DFT results

compound	symmetry	case	functional	remark	result
monoclinic Mg2O8Zr3	C2/m	-	HSE06	-	lowest q = 0 optical phonon frequency ν_opt (minus sign if imaginary) 99.28 cm^-1
orthorhombic Ba2Cu3S5	Cmmm	biaxially strained by +1% in the (001) plane	HSE06	-	calculated VBM–CBM gap 0.00 eV
triclinic F3GaK	P-1	-	PBEsol+D3(BJ)	-	electron effective mass 0.95 mₑ
monoclinic CaMg5Se6	C2/m	biaxially strained by -0.5% in the (100) plane	r²SCAN	-	V/N 21.3 Å³/atom
tetragonal NiRuSc2	P4/mmm	at a pressure of 20 GPa	r²SCAN	-	lowest q = 0 optical phonon frequency ν_opt (minus sign if imaginary) 168.6 cm^-1
tetragonal Be4CsP3	P4/mmm	-	MACE-MPA-0 (machine-learned potential)	-	second-order elastic constant C44 36.24 GPa; Poisson's ratio (Hill) 0.235; polycrystalline longitudinal sound velocity 5.847 km s⁻¹; vt (polycrystal) 3.442 km s⁻¹; Debye temperature from elastic constants 441.7 K
hexagonal HfNiP	P-6m2	biaxially strained by -1.2% in the (0001) plane	PBEsol	-	electronic density of states near the Fermi level (within about 0.2 eV) 0.534 states/eV per atom; average vF 4.424 10⁵ m/s; strain-induced change in total energy 5.129 meV per atom; mean in-plane stress σ∥ (positive = tensile) -5.045 GPa
Rh2Cu3	R-3m	-	HSE06	-	bulk modulus B0 179 GPa
tetragonal CoNi2Pt5	I4/mmm	-	PBEsol+DMFT	-	largest paramagnetic-state d-shell local moment at long times 1.879 μ_B; largest instantaneous d-shell magnetic moment 2.045 μ_B
tetragonal BiMn2	P4/nmm	-	PBEsol	not the ground state	second-order elastic constant C11 104.9 GPa; second-order elastic constant C12 56.39 GPa; second-order elastic constant C13 -26.33 GPa; second-order elastic constant C33 -270.5 GPa; second-order elastic constant C44 33.90 GPa; highest spin magnetic moment among all atomic sites 2.939 μ_B
rhombohedral CGaMo2	R3m	-	SCAN+rVV10	-	V/N 13.0 Å³/atom
rhombohedral AgAsO3	R-3	-	GW (G0W0 from r²SCAN)	-	calculated VBM–CBM gap 2.29 eV